First-principles data

Q: What does rMS-RPBEl give for Mg2ZnCdIn2 in P-4m2, No. 115 (remark: doubtful: the cell and its end members may not have kept one structure)?
A: The E_mix (ref. MgZnIn and MgCdIn, both F-43m) is -1.966 meV atom⁻¹.